hexagonal lanthanum(III) oxide, Ge_La–Si_La pair, charge -1, spin 1/2, about C1 symmetry, nucleus: La with 7 O at 2.36 to 2.80 Å, 3.41 Å from the atom with the most spin / DD-PBE0 on HSE06 geometries (remark: this charge is never the stable one) / net spin within the atom's Voronoi cell 0.029 electrons
wurtzite AlN (space group P63mc), interstitial Cr, charge +3, 3 unpaired electrons, no free-carrier scattering, 1e20 defects/cm³, averaged over directions / r²SCAN + T-matrix and Boltzmann transport (remark: this method missed its lab check on dopants that give free carriers; the defect's scattering is probably a little low; leaves out scattering by the defect's spin or reorientation) / κ_lat(200 K) 215 W m⁻¹ K⁻¹ / κ_lat(400 K) 111 W m⁻¹ K⁻¹ / κ_lat(600 K) 79.0 W m⁻¹ K⁻¹
ZnO (zinc(II) oxide), point defect Pt_i / HSE06 (remark: a lower state may be missing; spin-orbit coupling matters here, and is left out; less sure for a partly filled d or f shell; the host's gap may be too narrow; this method missed its lab check) / (+/2+) level relative to the valence band maximum 0.81 eV / (+/2+) level's depth below the conduction band minimum 1.73 eV / (0/+) level relative to the valence band maximum 1.52 eV / (0/+) level's depth below the conduction band minimum 1.03 eV
amorphous InGaZnO4 capped with amorphous SiO2 (model no. 2), In atom (bonded to 5 O at 2.06 to 2.27 Å and 1 F at 2.37 Å; bonded to the added F; 2.6 Å into the amorphous InGaZnO4 from the interface) at an O vacancy with added F (charge +1; 1.9 Å into the amorphous InGaZnO4 from the interface) in a stack / r²SCAN ΔSCF on HSE06 geometries (remark: atoms' shifts narrowly missed their lab check; one small model of the interface) / In 3d binding energy shift with respect to the same atom without the defect 0.29 eV
a single Sb adatom on W(100) / transition-state theory on RPBE with r²SCAN+rVV10's prefactor (remark: the same calculation in r2SCAN+rVV10 missed its lab check on barriers) / site-to-site jump frequency per path along the second-easiest direction at 25 °C 1.2e-08 s⁻¹ / site-to-site jump frequency per path along the second-easiest direction at 100 °C 0.00015 s⁻¹ / site-to-site jump frequency per path along the second-easiest direction at 250 °C 7.7 s⁻¹ / site-to-site jump frequency per path along the second-easiest direction at 400 °C 3100 s⁻¹
polar orthorhombic (Pca21) ZrO2 with Al on 6.25% of the cation sites and compensating vacancies on 1.56% of the O sites, with the dopants filling adjacent cation planes in turn, normal to the polar phase's c axis, stress-free, Zr30Al2O63 cell, uniform polarization reversal with the polar and spacer layers swapping roles / HSE06 on r²SCAN+rVV10 geometries / calculated E_gap (at the transition state) 5.46 eV
3C-silicon carbide, point defect W_Si, N↑ − N↓ equivalent to 1 μB at q = +1 and 2 μB at q = 0 / DD-r²SCAN (remark: such values missed their lab check) / free-to-bound emission linewidth at 0 K (hole capture in charge state 0) 0.40 eV
AlH(CH3)2* ⟶ AlH(CH3)* + CH3* on Al/Rh-terminated RhAl(110) with a prior CH3 areal density of 7.9 per nm², 1.01 nm² surface supercell / r²SCAN+rVV10//rev-vdW-DF2 (remark: this method puts whole depositions too far uphill; the surface itself rearranges; the layer rearranges into a higher form than its reference, and a lower one may exist) / reaction energy with each species adsorbed separately -0.43 eV
non-crystalline In–Ga–Zn oxide with [In]:[Ga]:[Zn] = 2:1:2, In atom (bonded to 6 O; 3.76 Å from the defect) at interstitial H (charge -1; as H on metal; nearest metals In at 1.8 Å, Zn at 1.9 Å, Ga at 2.7 Å, Zn at 2.8 Å and In at 3.6 Å) / r2SCAN (remark: such values missed their lab check, which had only other elements; a learned potential made the glass; usually not the lowest form at this charge; includes a lasting rearrangement of the glass) / ¹¹⁵In quadrupolar coupling constant C_Q 98 MHz / EFG tensor asymmetry 0.47
ALD surface step Rh(CH2CHCH2)(CO)2* + O* → Rh(CH2CHCH)(CO)2* + OH* on Rh(211) with 7.5 nm⁻² of preadsorbed O, 1.07 nm² surface supercell / harmonic transition-state theory on optB88-vdW//rev-vdW-DF2 (remark: the same calculation in rev-vdW-DF2 missed its lab check on clean surfaces' barriers; the layer rearranges into a higher form than its reference, and a lower one may exist; may be too fast, as any rise to the separated fragments isn't counted) / log10 of the forward reaction rate per site in s⁻¹ at unit coverages and 200 °C 2.0 / log10 of the forward reaction rate per site in s⁻¹ at unit coverages and 300 °C 3.9 / log10 of the forward reaction rate per site in s⁻¹ at unit coverages and 400 °C 5.2
an SnS-type monolayer of Ge2STe (Ge and S above, Ge and Te below), in a form with no polar shift, on the polar form's lattice / r2SCAN (remark: not checked against measurements; the gap closes away from the polar form, so it's sensitive to the k-mesh) / energy difference ΔE relative to the polar phase 709.82 meV per 4-atom cell
Si–N bond cleavage by aqueous OH⁻ in the silicon nitride cluster model SiF3-NHSiF3, 3 extra explicit H2O, [etchant] = 1 M, associative pathway / ωB97M-V/SMD//B3LYP-D4 (remark: this method missed its lab check; in ωB97M-V/SMD it lies below a neighboring minimum, so is no barrier from that side) / ΔG‡(TS2) with respect to the separated reactants for Si–O bond formation at 25 °C -68.3 kJ mol⁻¹
HfO2:(Sr,Mo) in the polar Pca2₁ phase, on 3.12% and 3.12% of cation sites respectively, stress-free, Hf30SrMoO64 SQS supercell, one configuration / PBEsol (remark: not checked against measurements) / tr(ε_∞)/3 5.27
Na/F co-doped SrZrO3 perovskite (1 Na replacing Sr and 1 F replacing O per 8 f.u.), lowest-energy config. found, stress = 0, SG Pm, pseudocubic a ≤ b ≤ c, single domain, 0 K, const. strain / PBEsol (remark: not checked against measurements; the cell is polar, so this may be a frozen ferroelectric's response) / dielectric constant along a between fields of ±1 MV/cm 36.9 / ΔP_a at E = 1 MV/cm (stiffer polarity) 3.18 μC/cm² / energy storage density (ESD) at 1 MV/cm in the stiffer of the ±a directions 1.58 J/cm³
the gas-phase protolysis TaBr3F2 + HF → TaBr2F3 + HBr / PBE0-D3(BJ)//ωB97X-D3(BJ) (remark: the same calculation in ωB97M-V missed its lab check on transition metals' reaction enthalpies) / reaction enthalpy ΔH_r (298 K) -23.8 kJ mol⁻¹
1L CuInP2Se6 (CuInP2S6 prototype), +4% biaxial strain, nonpolar reference structure in the polar cell / LDA (remark: not checked against measurements) / energy measured from the polar state 128.87 meV per 10-atom cell